First-principles data

LDA+U gives CdZn2Te3 (cadmium zinc telluride) [Cmc2_1, orthorhombic] a calculated smallest direct gap of 0.934 eV.
r²SCAN predicts that the Ti-Zn-Sn compound Ti2Zn2Sn [Cmmm, orthorhombic] (constrained to the Sc2Zn2Sn lattice) has a resistivity ρ at 300 K of 111.8 μΩ cm.
rVV10 gives ScSbSe3 [P2_1/m, monoclinic] (+2% uniaxial deformation along [100], cell otherwise fixed) a lowest q = 0 optical phonon frequency ν_opt (minus sign if imaginary) of 47.89 1/cm.
Stillinger-Weber (force field) predicts that Hg4CdSe3Te2 [Imm2, orthorhombic] (-0.8% (001) biaxial strain) has an atomic volume of 30.1 Å^3/atom.
LAK predicts that the Ta-Cr-Ir compound Ta2CrIr [P4/mmm, tetragonal] (-2.4% (001) biaxial strain) has a N(E) within ~0.2 eV of E_F of 0.657 states/eV per atom, a ⟨v_F⟩ of 3.685 10⁵ m/s, an energy relative to the unstrained structure of 16.99 meV per atom and an avg. in-plane stress (+ = tension) of -6.304 GPa.
GGA-PBEsol predicts that Hf2N (hafnium nitride) [Pnnm, orthorhombic] has a ΔH_f of -1.35 eV/atom.
MACE-MPA-0 (machine-learned potential) predicts that RbSe3Br [R3m, rhombohedral] has a lowest q = 0 optical phonon frequency ν_opt (minus sign if imaginary) of -35.97 1/cm.
PET-OMat-S (machine-learned potential) predicts that the La-Co-Rh compound LaCoRh [Imma, orthorhombic] (remark: not the ground state) has an atomic volume of 17.6 Å^3/atom.
BEEF-vdW gives MgBeCu2F8 (magnesium beryllium copper fluoride) [P-1, triclinic] an atomic volume of 11.3 Å^3/atom.
r²SCAN gives monoclinic V6C5 [C2/m, monoclinic] an average distance from the V site to its 5 nearest neighbors of 2.048 Å.
SOGGA11-X predicts that Na2Be2PAs [P-6m2] has a calculated smallest direct gap of 3.920 eV.
HSEsol predicts that W2Re [Cmmm] has an atomic volume of 15.2 Å^3/atom.
HSE06+BSE gives Ca3PbF8 (calcium lead fluoride) [Pm-3m, cubic] a binding energy E_b of the lowest-energy direct exciton of 1.449 eV, an energy of the first bright exciton of 5.624 eV and a refractive index at λ = 589 nm from the Bethe–Salpeter equation of 1.681.
PET-MAD-S 1.6 (machine-learned potential) predicts that RbRaF6 (rubidium radium fluoride) [Pm-3, cubic] (uniaxially strained by -2% along [001]) has an energy relative to the unstrained structure of -0.669 meV per atom and a uniaxial tensile stress (negative in compression) of 0.344 GPa.
GGA-PBEsol predicts that Ba2HfPtO6 (barium hafnium platinum oxide) [Fm-3m, cubic] (remark: doubtful) has an electron effective mass m* of 0.46 m₀.
GGA-PBEsol predicts that CsLaPbF6 (cesium lanthanum lead fluoride) [P3, trigonal] has an atomic volume of 16.8 Å^3/atom.